Computed values

According to DFT (LDA), ScIn3GaN5 [R3m, No. 160] has an electron effective mass of 0.10 m_0.
According to DFT (r2SCAN), Au3Cu2Ag [C2/m, No. 12] has a bulk modulus K of 144 GPa.
At the DFT (r2SCAN) level, MgHgTe2 [Pmn2_1, No. 31] (P = 3 GPa) shows a lowest optical phonon frequency at Γ (imaginary shown as negative) of 13.44 1/cm.
According to DFT (LDA), RuRh3 [I4/mmm, No. 139] has an enthalpy of formation of 0.02 eV/atom.